Computed values

According to r2SCAN meta-GGA, Lu(BF4)F2 (space group Pbca) has an enthalpy of formation of -3.73 eV per atom.
According to r2SCAN meta-GGA, Ti3Se3S (space group P63/m) has an enthalpy of formation of -1.47 eV per atom.
According to r2SCAN meta-GGA, TiSnO4 (space group #65) has an enthalpy of formation of -2.56 eV per atom.
At the r2SCAN meta-GGA level, Zr2Hg (space group #139) shows an enthalpy of formation of -0.20 eV per atom.